{"formula": "monoclinic ZrTi2Rh4As4", "sg": "Pm, monoclinic", "xc": "r²SCAN", "electrons per atom (filled shells, Zr 4d)": 3.0, "band centre from the Fermi level (filled shells, Zr 4d) [eV]": -2.88, "electrons per atom (filled shells, Ti 3d)": 2.9, "band centre from the Fermi level (filled shells, Ti 3d) [eV]": -2.03, "electrons per atom (filled shells, Rh 4d)": 8.3, "band centre from the Fermi level (filled shells, Rh 4d) [eV]": -3.06}
{"formula": "orthorhombic La2PtAu", "sg": "Pmc2_1, orthorhombic", "xc": "r²SCAN", "electrons per atom (filled shells, La 5d)": 2.2, "band centre from the Fermi level (filled shells, La 5d) [eV]": -2.41, "electrons per atom (filled shells, La 4f)": 0.2, "band centre from the Fermi level (filled shells, La 4f) [eV]": -2.43, "electrons per atom (filled shells, Pt 5d)": 9.0, "band centre from the Fermi level (filled shells, Pt 5d) [eV]": -3.22}
{"formula": "monoclinic BaCuBe2F8", "sg": "C2/m, monoclinic", "xc": "r2SCAN+U", "electrons per atom (filled shells, Ba 5p)": 5.9, "band centre from the valence band top (filled shells, Ba 5p) [eV]": -9.82, "electrons per atom (filled shells, Cu 3d)": 9.1, "band centre from the valence band top (filled shells, Cu 3d) [eV]": -2.67, "electrons per atom (filled shells, F 2p)": 5.7, "band centre from the valence band top (filled shells, F 2p) [eV]": -2.92}
{"formula": "hexagonal gallium sesquisulfide", "xc": "r²SCAN", "electrons per atom (filled shells, Ga 4s)": 1.0, "band centre from the valence band top (filled shells, Ga 4s) [eV]": -7.78, "electrons per atom (filled shells, Ga 4p)": 1.6, "electrons per atom (filled shells, S 3p)": 4.6, "band centre from the valence band top (filled shells, S 3p) [eV]": -2.80}
{"formula": "YNi3Co4O12", "sg": "Im-3", "xc": "r2SCAN+U", "electrons per atom (filled shells, O 2p)": 5.0, "band centre from the valence band top (filled shells, O 2p) [eV]": -3.47}
{"formula": "tetragonal In2CrF4", "sg": "I4/mmm, tetragonal", "xc": "r2SCAN+U", "electrons per atom (filled shells, In 5s)": 1.8, "band centre from the Fermi level (filled shells, In 5s) [eV]": -4.71, "electrons per atom (filled shells, In 5p)": 0.6, "band centre from the Fermi level (filled shells, In 5p) [eV]": -6.24, "electrons per atom (filled shells, Cr 3d)": 4.3, "band centre from the Fermi level (filled shells, Cr 3d) [eV]": -3.17}
{"formula": "orthorhombic Ti2NbSi6", "sg": "C222, orthorhombic", "xc": "r²SCAN", "electrons per atom (filled shells, Ti 3d)": 3.1, "band centre from the Fermi level (filled shells, Ti 3d) [eV]": -1.82, "electrons per atom (filled shells, Nb 4d)": 4.6, "band centre from the Fermi level (filled shells, Nb 4d) [eV]": -2.63, "electrons per atom (filled shells, Si 3p)": 2.7, "band centre from the Fermi level (filled shells, Si 3p) [eV]": -3.88}
{"formula": "PbUO2(SeO3)2", "sg": "Pmc21", "xc": "r²SCAN", "electrons per atom (filled shells, U 5f)": 2.5, "band centre from the valence band top (filled shells, U 5f) [eV]": -2.01, "electrons per atom (filled shells, Se 4p)": 2.1, "band centre from the valence band top (filled shells, Se 4p) [eV]": -4.66, "electrons per atom (filled shells, O 2p)": 4.7, "band centre from the valence band top (filled shells, O 2p) [eV]": -2.58}
{"formula": "tetragonal ScCoGe", "sg": "P4/nmm, tetragonal", "xc": "r²SCAN", "electrons per atom (filled shells, Sc 3d)": 1.9, "band centre from the Fermi level (filled shells, Sc 3d) [eV]": -2.06, "electrons per atom (filled shells, Co 3d)": 7.9, "band centre from the Fermi level (filled shells, Co 3d) [eV]": -2.14, "electrons per atom (filled shells, Ge 4s)": 1.4, "band centre from the Fermi level (filled shells, Ge 4s) [eV]": -9.28}
{"formula": "CeOF", "sg": "P4/nmm", "xc": "r2SCAN+U", "electrons per atom (filled shells, F 2p)": 5.5, "band centre from the valence band top (filled shells, F 2p) [eV]": -6.66}
{"formula": "tetragonal RbAcF4", "sg": "P4/mmm, tetragonal", "xc": "r²SCAN", "electrons per atom (filled shells, F 2p)": 5.6, "band centre from the valence band top (filled shells, F 2p) [eV]": -0.84}
{"formula": "hexagonal ZrAgAu", "sg": "P-6m2, hexagonal", "xc": "r²SCAN", "electrons per atom (filled shells, Zr 4d)": 3.2, "band centre from the Fermi level (filled shells, Zr 4d) [eV]": -1.86, "electrons per atom (filled shells, Ag 4d)": 9.7, "band centre from the Fermi level (filled shells, Ag 4d) [eV]": -5.05, "electrons per atom (filled shells, Au 5d)": 9.6, "band centre from the Fermi level (filled shells, Au 5d) [eV]": -4.79}
{"formula": "tetragonal BaAg2Bi2", "sg": "I4/mmm, tetragonal", "xc": "r2SCAN+rVV10", "electrons per atom (filled shells, Bi 6p)": 4.1, "band centre from the Fermi level (filled shells, Bi 6p) [eV]": -2.78}
{"formula": "monoclinic Hf3TiPt4", "sg": "Pm, monoclinic", "xc": "r²SCAN", "electrons per atom (filled shells, Hf 5d)": 3.0, "band centre from the Fermi level (filled shells, Hf 5d) [eV]": -3.02, "electrons per atom (filled shells, Ti 3d)": 2.8, "band centre from the Fermi level (filled shells, Ti 3d) [eV]": -2.14, "electrons per atom (filled shells, Pt 5d)": 8.8, "band centre from the Fermi level (filled shells, Pt 5d) [eV]": -4.20}
{"formula": "trigonal Gd2Pd3PtSn2", "sg": "P3m1, trigonal", "xc": "r²SCAN", "electrons per atom (filled shells, Pt 5d)": 9.0, "band centre from the Fermi level (filled shells, Pt 5d) [eV]": -3.44, "electrons per atom (filled shells, Sn 5s)": 1.4, "band centre from the Fermi level (filled shells, Sn 5s) [eV]": -7.94, "electrons per atom (filled shells, Sn 5p)": 2.8, "band centre from the Fermi level (filled shells, Sn 5p) [eV]": -3.10}
{"formula": "orthorhombic Y2ScPtGa3Ge2", "sg": "Amm2, orthorhombic", "xc": "r²SCAN", "electrons per atom (filled shells, Y 4d)": 2.2, "band centre from the Fermi level (filled shells, Y 4d) [eV]": -3.00, "electrons per atom (filled shells, Sc 3d)": 1.8, "band centre from the Fermi level (filled shells, Sc 3d) [eV]": -2.36, "electrons per atom (filled shells, Pt 5d)": 8.9, "band centre from the Fermi level (filled shells, Pt 5d) [eV]": -4.34}